When the etch reaction ZnO(s) + 2 Htfac(g) → Zn(tfac)2(g) + H2O(g) (tfac = trifluoroacetylacetonate) of bulk solid ZnO [P63mc] is calculated with HSE06-D3(BJ)//r2SCAN+rVV10 (remark: only r2SCAN+rVV10 has a lab check's verdict), the overall reaction energy per atom removed is 0.27 eV. We ran HSE06-D3(BJ)//r2SCAN+rVV10 on the reaction Hf* + 4 F* + PMe3(g) → Hf vacancy + HfF4(PMe3)(g) at a top Hf atom (originally bonded to 6 F) on HfF₄(100) facet (1.52 nm² cell) (remark: not checked against measurements) and found that its overall reaction energy per atom removed is 2.25 eV. We ran ωB97M-V//r2SCAN+rVV10 on the etch reaction LaF3(s) + H2(g) → LaHF2(g) + HF(g) of bulk solid LaF₃ [P-3c1] (remark: only r2SCAN+rVV10 has a lab check's verdict) and found that its overall reaction energy per atom removed is 7.13 eV. We ran r2SCAN+rVV10 on the reaction Al* + 3 F* + Sn(acac)2(g) → Al vacancy + AlF2(acac)(g) + SnF(acac)(g) at a top Al atom (originally bonded to 5 F) on glassy AlF₃ (1.39 nm² cell) (remark: this method missed its lab check on which materials etch; one site of one small amorphous model) and found that its overall reaction energy per atom removed is 2.97 eV.